Simulation summary

## gas-phase reaction ZnH(NEtMe) → Zn(NEtMe) + H
PBE0-D3(BJ) results
R(Zn-H_LG) in the reactant, LG = leaving group: 1.503 Å
cumulative Wiberg-Mayer bond order of the leaving ligand to the remaining fragment: 0.64
relaxed bond force constant k_relaxed for the bond that dissociates: 238 N/m
Q_Bader(L), L = leaving ligand, reactant geometry: -0.33 e
electronic dissociation energy to unrelaxed fragments: 346 kJ/mol

## the gas-phase reaction ZnH(NH2) → Zn(NH2) + H
PBE0-D3(BJ) results
R(Zn-H_LG) in the reactant, LG = leaving group: 1.504 Å
cumulative Wiberg-Mayer bond order of the leaving ligand to the remaining fragment: 0.63
relaxed bond force constant k_relaxed for the bond that dissociates: 237 N/m
Q_Bader(L), L = leaving ligand, reactant geometry: -0.33 e
electronic dissociation energy to unrelaxed fragments: 345 kJ/mol